{"formula": "NbRu6Ta2Ti3", "sg": "No. 107", "case": "Ti_{Ru} (q = 0) center (site 2 of 3), 24-atom supercell, elemental reference states", "xc": "HSE06", "remark": "doubtful: it includes the strain energy of another functional's geometry", "ΔEf [eV]": 0.16}
{"formula": "P4Ru6Y", "sg": "No. 187", "case": "P_{Ru} (q = 0) center (11-fold site), 33-atom supercell, elemental reference states", "xc": "HSE06", "remark": "doubtful: it includes the strain energy of another functional's geometry", "ΔEf [eV]": 1.63}
{"formula": "C6TaV5", "sg": "No. 12", "case": "Vac_{C} (q = 0) center (site 2 of 2), 36-atom supercell, elemental reference states", "xc": "SG4", "remark": "doubtful: it includes the strain energy of another functional's geometry", "ΔEf [eV]": -0.30}
{"formula": "Cu3Pd", "sg": "No. 194", "case": "N_{i} (q = 0) center, palladium-rich, 24 atoms/cell", "xc": "r2SCAN+rVV10", "remark": "doubtful", "ΔEf [eV]": 1.32}
{"formula": "Fe7Ni", "sg": "No. 166", "case": "V_{Fe} (q = 0) center (site 3 of 4), iron-rich, 32 atoms/cell", "xc": "SevenNet-l3i5 (machine-learned potential)", "ΔEf [eV]": 1.14}
{"formula": "OSrTeZn", "sg": "No. 186", "case": "V_{Sr} (q = 0) center, 32-atom supercell, elemental reference states", "xc": "SevenNet-0 (machine-learned potential)", "ΔEf [eV]": 5.13}
{"formula": "Cr4FeMgO8", "sg": "No. 44", "case": "H_{i} (q = 0) center, 28-atom supercell, elemental reference states", "xc": "TM", "remark": "doubtful: it includes the strain energy of another functional's geometry", "ΔEf [eV]": 1.57}
{"formula": "AuGaSc", "sg": "No. 187", "case": "Au_{Sc} (q = 0) center (site 2 of 2), 36-atom supercell, elemental reference states", "xc": "r2SCAN+SOC", "remark": "doubtful: it includes the strain energy of another functional's geometry", "ΔEf [eV]": 2.37}
{"formula": "Ga3N2P", "sg": "No. 156", "case": "V_{Ga} (q = 0) center (next to 3 N), 24-atom supercell, elemental reference states", "xc": "TM", "remark": "doubtful: it includes the strain energy of another functional's geometry", "ΔEf [eV]": 4.19}
{"formula": "Ba2InGa7", "sg": "P-4m2", "case": "neutral Ga vacancy (site 4 of 5), 30-atom cell, from the pure elements", "xc": "BEEF-vdW", "remark": "doubtful: it includes the strain energy of another functional's geometry", "ΔEf [eV]": 1.03}
{"formula": "CdS3Se3Zn5", "sg": "No. 8", "case": "S_{Se} (q = 0) center (site 3 of 3), 36-atom supercell, elemental reference states", "xc": "PET-OMat-S (machine-learned potential)", "ΔEf [eV]": -0.16}
{"formula": "AgAl", "sg": "No. 107", "case": "V_{Ag} (q = 0) center (site 4 of 4), aluminum-rich, 24 atoms/cell", "xc": "LDA", "remark": "doubtful: it includes the strain energy of another functional's geometry", "ΔEf [eV]": 0.88}